compound  symmetry  system  functional  result  lab value
Hf1 O4 W1  #14  -  r2SCAN meta-GGA  crystal density 10.11 g/cm3; energy above the lowest-energy combination of other phases 24 meV/atom; cohesive energy Ec 7.21 eV/atom; DOS at EF 0.07 per eV per atom  -
Fe₂SiO₄ (iron(II) orthosilicate)  #70  -  r2SCAN meta-GGA  crystal density 4.48 g/cm3; energy above the lowest-energy combination of other phases 160 meV/atom; cohesive energy Ec 5.58 eV/atom  Fe2SiO4 (fayalite, Pnma): density 4.4 g/cm³ (specific gravity)
B8 C4 N2 Ta4 Ti3 W3  #187  -  r2SCAN meta-GGA  crystal density 11.30 g/cm3; energy above the lowest-energy combination of other phases 104 meV/atom; cohesive energy Ec 7.43 eV/atom; DOS at EF 0.26 per eV per atom  -
Cu1 Li1 N4 Ni2 Sr4  #69  -  r2SCAN meta-GGA  crystal density 4.79 g/cm3; energy above the lowest-energy combination of other phases -2 meV/atom; DOS at EF 0.23 per eV per atom  -
Al1 N1 Sn1  #31  -  r2SCAN+rVV10  crystal density 5.59 g/cm3; energy above the lowest-energy combination of other phases 253 meV/atom; cohesive energy Ec 4.87 eV/atom; DOS at EF 0.13 per eV per atom  -
Mn1 Ru3 Si4  #146  -  r2SCAN meta-GGA  crystal density 7.57 g/cm3; energy above the lowest-energy combination of other phases 27 meV/atom; cohesive energy Ec 5.67 eV/atom; DOS at EF 0.48 per eV per atom  -
Cu2 O5 Ti2  #8  -  r2SCAN meta-GGA  crystal density 4.45 g/cm3; energy above the lowest-energy combination of other phases 94 meV/atom; cohesive energy Ec 5.78 eV/atom  -
Ag1 Au1 C1 F6  #4  -  r2SCAN+rVV10  crystal density 5.74 g/cm3; energy above the lowest-energy combination of other phases 54 meV/atom; cohesive energy Ec 3.76 eV/atom; DOS at EF 0.09 per eV per atom  -
Au2 O4 Sn1  #38  -  r2SCAN+rVV10  crystal density 9.63 g/cm3; energy above the lowest-energy combination of other phases 59 meV/atom; cohesive energy Ec 4.07 eV/atom  -
Zn2ZrO4  Pbcn  -  r2SCAN meta-GGA  crystal density 5.59 g/cm3; energy above the lowest-energy combination of other phases 127 meV/atom; cohesive energy Ec 5.27 eV/atom  -
Co6 Ni5 Zn1  #123  -  DFT (PBEsol)  crystal density 9.33 g/cm3; DOS at EF 0.98 per eV per atom  -
SrNb2S6  P-31m  no spin  r2SCAN meta-GGA  crystal density 3.45 g/cm3; cohesive energy Ec 4.90 eV/atom  -
Cl5 Ir1 Ni1  #2  -  r2SCAN+U+rVV10  crystal density 5.02 g/cm3; energy above the lowest-energy combination of other phases 127 meV/atom  -
Al1 Fe1 Mn1 Ti1  #216  -  r2SCAN meta-GGA  crystal density 5.60 g/cm3; energy above the lowest-energy combination of other phases 5 meV/atom; cohesive energy Ec 4.35 eV/atom; DOS at EF 0.43 per eV per atom  -
F4 Rh3  #1  -  r2SCAN meta-GGA  crystal density 7.56 g/cm3; energy above the lowest-energy combination of other phases 67 meV/atom; cohesive energy Ec 4.15 eV/atom; DOS at EF 0.33 per eV per atom  -
Fe6SiB  P21/m  -  r2SCAN meta-GGA  crystal density 7.00 g/cm3; energy above the lowest-energy combination of other phases 120 meV/atom; cohesive energy Ec 4.94 eV/atom; DOS at EF 0.48 per eV per atom  -
Hf1 Mg2 N4 V1  #119  -  r2SCAN meta-GGA  crystal density 6.75 g/cm3; energy above the lowest-energy combination of other phases 99 meV/atom; cohesive energy Ec 5.55 eV/atom  -
CaCeBiAuO6  P2/m  -  DFT (PBEsol)  crystal density 8.00 g/cm3; energy above the lowest-energy combination of other phases 47 meV/atom  -
V3In  Pm-3n  -  r2SCAN meta-GGA  crystal density 6.93 g/cm3; cohesive energy Ec 4.09 eV/atom; DOS at EF 0.495 per eV per atom  -
MnFeF5  P21/c  -  r2SCAN+U  crystal density 3.79 g/cm3; energy above the lowest-energy combination of other phases 16 meV/atom  -
WSi2  Pnma  -  r2SCAN meta-GGA  crystal density 9.42 g/cm3; energy above the lowest-energy combination of other phases -101 meV/atom; cohesive energy Ec 6.08 eV/atom; DOS at EF 0.08 per eV per atom  WSi2 (C11b, I4/mmm): density 9870 kg/m³, or 9.87 g/cm³
ScCoNi3As4  P21/m  -  r2SCAN+rVV10  crystal density 7.36 g/cm3; energy above the lowest-energy combination of other phases 91 meV/atom; cohesive energy Ec 4.52 eV/atom; DOS at EF 0.45 per eV per atom  -
F6 Pt1 Sr1  #166  -  r2SCAN meta-GGA  crystal density 6.19 g/cm3; energy above the lowest-energy combination of other phases 9 meV/atom; cohesive energy Ec 4.22 eV/atom  -
Ca1 Co2 Mg1 N2  #115  -  r2SCAN meta-GGA  crystal density 4.32 g/cm3; cohesive energy Ec 4.35 eV/atom; DOS at EF 0.022 per eV per atom  -
Bi1 Cu8  #147  -  r2SCAN meta-GGA  crystal density 9.27 g/cm3; energy above the lowest-energy combination of other phases 20 meV/atom; cohesive energy Ec 3.70 eV/atom; DOS at EF 0.28 per eV per atom  -
Mo1 O5 Sc2  #83  -  r2SCAN meta-GGA  crystal density 4.84 g/cm3; energy above the lowest-energy combination of other phases 117 meV/atom; cohesive energy Ec 6.57 eV/atom  -
ScRhP  P-62m  -  r2SCAN meta-GGA  crystal density 6.58 g/cm3; energy above the lowest-energy combination of other phases 7 meV/atom; cohesive energy Ec 5.67 eV/atom; DOS at EF 0.62 per eV per atom  -
Ag1 Au1 Ru2 Se5  #29  -  r2SCAN+rVV10  crystal density 8.99 g/cm3; energy above the lowest-energy combination of other phases 83 meV/atom; cohesive energy Ec 4.08 eV/atom; DOS at EF 0.16 per eV per atom  -
Bi16 Fe1 Rh7  #1  -  r2SCAN+rVV10  crystal density 11.66 g/cm3; energy above the lowest-energy combination of other phases 40 meV/atom; cohesive energy Ec 3.76 eV/atom; DOS at EF 0.30 per eV per atom  -
H7 Li10 Rh2  #164  -  r2SCAN meta-GGA  crystal density 2.64 g/cm3; energy above the lowest-energy combination of other phases 25 meV/atom; cohesive energy Ec 2.63 eV/atom; DOS at EF 0.16 per eV per atom  -
Al1 N3 Sc2  #156  -  r2SCAN meta-GGA  crystal density 3.97 g/cm3; energy above the lowest-energy combination of other phases 42 meV/atom; cohesive energy Ec 6.29 eV/atom; DOS at EF 0.04 per eV per atom  -
Sr2Mn3ZnGe4  P-4m2  -  r2SCAN meta-GGA  crystal density 5.70 g/cm3; energy above the lowest-energy combination of other phases 6 meV/atom; cohesive energy Ec 3.52 eV/atom; DOS at EF 0.34 per eV per atom  -